Calculated properties

When polar orthorhombic (Pca21) ZrO2 with Sn on 6.25% of the cation sites ((111) film at +2% biaxial strain, one quasi-random Zr30Sn2O64 cell, uniform polarization reversal with oxygen crossing the cation planes, through Pbcm) is calculated with LDA (remark: the same calculation in r2SCAN+rVV10 missed its lab check; real films switch at far lower fields), the intrinsic coercive field from the maximum slope of the switching path, forward is 14.8 MV/cm and the ideal coercive field from the steepest point of the switching energy profile, backward is 15.9 MV/cm. When the (0001) surface of GaSe (space group P63/mmc) (β-GaS-type structure, 16.1 Å slab, relaxed in the 1×1 cell, cut between atomic planes 3.31 Å apart, with Se outermost on both sides, for the Ga atom 1.16 Å below the outermost atom) is calculated with r2SCAN+rVV10, the outward displacement from the ideal bulk position is 0.00 Å, the magnitude of the lateral shift from the unrelaxed bulk position is 0.00 Å, the partial charge from Bader analysis is 0.74 e and the closest Ga–Ga separation is 2.434 Å. When CHOH* → HCO* + H* on Ir(100) is calculated with harmonic transition-state theory on optB88-vdW//rev-vdW-DF2 (remark: the same calculation in rev-vdW-DF2 missed its lab check on barriers), the log10 k_fwd (s⁻¹) at 200 °C is 10.0, the log10 k_fwd (s⁻¹) at 300 °C is 10.6, the log10 k_fwd (s⁻¹) at 400 °C is 11.1 and the log₁₀(k_−1/s⁻¹), reverse step, per site with θ = 1 for each reacting adsorbate, T = 300 °C is 5.6. When nitrogen on the oxygen site near the Al₂O₃/GaN(0001) interface (depth 1.8 Å in a-Al₂O₃ from interface 2 with the N face (000-1) of GaN, site with 3 Al neighbours) is calculated with HISS (remark: one site in one model; the defect moves or rebonds away from this site; the same calculation in HSE06 missed its lab check), the effective U for charge state 0 is 0.75 eV.